DFT results

C8H8N4O2 [P21/c] | DD-RSH-CAM | calculated band gap: 7.47 eV
Hf2Zr2CN3 [P3m1], +1.5% biaxial strain in the (0001) plane | r²SCAN | density of states within about 0.2 eV of the Fermi level: 0.243 states/eV per atom | energy relative to the unstrained cell: 9.700 meV/atom | mean in-plane stress, positive in tension: 8.834 GPa
Be5Hg3S7Se [No. 156], +1.6% biaxial strain in the (10-10) plane | PET-MAD-S 1.6+D3(BJ) (machine-learned potential) | volume: 18.6 Å³ per atom
L12 Pd3V, +1.5% uniaxial strain along [001] | LDA | magnetic moment: 0.30 μB per atom